We ran r²SCAN on the potassium platinum germanide K$_{3}$PtGe$_{4}$ (Pmmn) and found that its volume is 29.5 Å³ per atom.

When rubidium tin bromide (Imma) is calculated with HSE, the calculated band gap is 1.35 eV.

We ran HSE on ordered Mg$_{0.5}$Zn$_{0.5}$GeTe$_{2}$ (P3m1) and found that its calculated least direct gap is 1.88 eV.

We ran r²SCAN on ThB$_{2}$P$_{2}$O$_{10}$ (Cc) and found that its energy of formation is -2.80 eV per atom.

We ran r²SCAN+rVV10 on the thallium indium tin sulfide TlInSn$_{2}$S$_{4}$ (C2/m) and found that its lowest optical vibration is 19 cm⁻¹ and its highest vibration at Γ, with the longitudinal shift is 298 cm⁻¹.

When the Li-Cu-Sn compound Li$_{2}$CuSn (F-43m) is calculated with r²SCAN, the least plasma energy over polarisations is 6.82 eV, the share of sunlight that a flat surface absorbs is 29 %, the plasmonic quality −ε1/ε2 at 300 nm is 0.23, the reflectance at 300 nm is 56 %, the transmittance of daylight through a film 10 nm thick is 88 % and the contrast of the reflectance between polarisations at 300 nm is 0 points.

When thallium pyrovanadate (P-3m1) is calculated with evGW0, the calculated band gap is 4.27 eV.

We ran GGA-PBEsol on the Sr-Rh-Sn compound Sr$_{2}$Rh$_{2}$Sn (Immm) and found that its net moment is 0.00 μB per atom.

We ran AMSET (r²SCAN's bands fitted to HSE06's, with spin-orbit coupling) on Be$_{2}$GeO$_{4}$ (P2$_{1}$/c) (temperature: 300, bands: hse06, carriers: electrons, doping: 19) and found that its mobility of electrons at 300 K by AMSET is 190 cm²/(V s), its mobility of electrons at 300 K by AMSET along the second-best axis is 200 cm²/(V s), its share of polar phonons in the pure crystal's scattering of electrons at 300 K is 94 %, its rate at which polar phonons scatter electrons in the pure crystal at 300 K is 17.2 per ps, its mobility with 10¹⁹ electrons per cm³ at 300 K by AMSET is 67 cm²/(V s) and its conductivity with 10¹⁹ electrons per cm³ at 300 K by AMSET is 108 S/cm.

We ran r²SCAN on the Mg-Hg-Pb compound MgHgPb (I4mm) and found that its density is 9.83 g/cm³, its energy above competing phases is 23 meV/atom, its cohesive energy is 1.79 eV/atom and its states at Fermi level is 0.37 per eV per atom.

We ran r²SCAN, for one domain at 0 K on the sodium holmium titanium oxide NaHoTi$_{2}$O$_{6}$ (Pmn2$_{1}$) and found that its size of the longitudinal piezoelectric coefficient d along c is 7.2 pC/N.

When ordered Mg$_{0.5}$Zn$_{0.5}$Pd (I4/mmm) is calculated with r²SCAN, from the optical spectrum, the plasma energy of the free electrons is 7.04 eV.

Experimentally, ZrB2 (P6/mmm) has a linear thermal expansion coefficient of 6.83 10⁻⁶/K (C32). When AlB2-type ZrB2 (P6/mmm) is calculated with r²SCAN, quasi-harmonic to first order, the mean linear thermal expansion at 300 K by r2SCAN is 5.1 10⁻⁶/K, the mean linear thermal expansion from 300 to 1000 K by r2SCAN is 6.8 10⁻⁶/K and the mean Grüneisen parameter at 300 K by r2SCAN is 1.38.

When the barium iridium silicide BaIrSi (P2$_{1}$3) is calculated with r²SCAN, the energy of formation is -0.75 eV per atom.

We ran HSE on Li$_{2}$HgGeTe$_{4}$ (I-4) and found that its calculated band gap is 1.69 eV.

When the lanthanum lutetium oxide La$_{3}$LuO (Pm-3m) is calculated with r²SCAN, the net moment is 0.00 μB per atom.

When the cesium palladium platinum selenide CsPdPtSe$_{3}$ (C2/m) (gap: own, wavelength: 589, thickness: 500) is calculated with r²SCAN+rVV10, the calculated height of the onset of absorption above the band gap is 0.25 eV, the calculated Kane energy of the transition across the least direct gap is 0.18 eV, the spread of the onset of absorption between polarisations is 0.15 eV, the absorption coefficient at 589 nm is 28.99 per μm, the limiting solar efficiency of a film 500 nm thick is 16.0 % and the refractive index at 589 nm is 3.10.

When K2LiPb6 (P-3m1) is calculated with GGA-PBEsol, the logarithmic mean energy of the phonons that couple is 5.7 meV, the London penetration depth without defects is 70 nm, the coherence length without defects is 848 nm and the product of λ and the phonons' mean square energy is 37 meV².

We ran PET-MAD, harmonic (on a structure that the potential relaxed and DFT didn't) on bismuth monobromide (P6$_{3}$/mmc) and found that its lowest optical phonon at Γ (negative if imaginary) by a learned potential is 2 cm⁻¹, its highest phonon at Γ without the LO shift by a learned potential is 217 cm⁻¹, its lowest phonon among the waves that double the cell (negative if imaginary) by a learned potential is -15 cm⁻¹, its most imaginary phonon (negative, or 0 if there is none) by a learned potential is -17 cm⁻¹ and its top of the phonon spectrum by a learned potential is 217 cm⁻¹.

We ran HSE on the rubidium mercury fluoride Rb$_{2}$HgF$_{4}$ (I4/mmm) and found that its calculated band gap is 3.57 eV.

When the Sc-Pt-Zn compound ScPtZn (Pnma) is calculated with r²SCAN, for the best-conducting or the mean polarisation, the energy of the lowest plasmon for the best-conducting or the mean polarisation is 12.63 eV.

We ran r²SCAN+rVV10 on ordered GaSe$_{0.25}$S$_{0.75}$ (R3m) and found that its net moment is 0.00 μB per atom.

We ran optB86b-vdW on Hg3In2Se6 (P31m) and found that its net moment is 0.00 μB per atom.

When the tantalum vanadium nitride Ta$_{3}$VN$_{6}$ (Cmm2) is calculated with r²SCAN, the largest atomic moment is 0.84 μB, the magnetisation is 0.00 T, the size of the spin polarisation at Fermi level is 0.0 % and the lead of parallel spins over the best other order is -39 meV per magnetic atom.

When the sodium calcium copper nitride NaCaCu$_{2}$N$_{2}$ (P-4m2) is calculated with r²SCAN, the energy of formation is -0.27 eV per atom.

We ran r²SCAN on L10 NiPd and found that its largest atomic moment is 0.96 μB, its magnetisation is 0.55 T, its size of the spin polarisation at Fermi level is 80 % and its lead of parallel spins over the best other order is 59 meV per magnetic atom.

We ran a learned potential, which relaxed it where DFT didn't on CaMoN2 (R-3m) and found that its volume, as a learned potential alone relaxes it is 11.39 Å³ per atom, its formation energy, as a learned potential alone relaxes it is -0.769 eV per atom and its energy above rivals, as a learned potential alone relaxes it is 169 meV per atom.

When the lithium rhodium germanide Li$_{2}$RhGe (F-43m) is calculated with isotropic Eliashberg theory in PBEsol, the superconducting temperature by isotropic Eliashberg theory is 0.7 K.

When YCuAsI (P-3m1) is calculated with HSE, the calculated least direct gap is 2.13 eV.

We ran r²SCAN+rVV10 on the potassium lithium cadmium selenide KLiCdSe$_{2}$ (P3m1) and found that its free path beyond which half of the heat is carried at 300 K by the Boltzmann equation in r2SCAN is 25.1 nm, its mean lattice thermal conductivity with one isotope of each element at 300 K by the Boltzmann equation in r2SCAN is 2.29 W/(m K), its share of the heat-carrying phonons' scattering that is by four-phonon collisions at 300 K by the Boltzmann equation in r2SCAN is 12 %, its lattice thermal conductivity in its best direction at 300 K by the Boltzmann equation in r2SCAN is 2.64 W/(m K) and its share of the lattice thermal conductivity in r2SCAN with dispersion forces at 300 K that is left in grains of 50 nm is 62 %.

We ran r²SCAN on Mg$_{2}$ZnAsP (P2/m) (remark: without LO-TO splitting) and found that its top optical phonon is 356 cm⁻¹.

When NaBi$_{2}$H$_{2}$I (P-3m1) is calculated with DFT-LDA, the net moment is 0.00 μB per atom.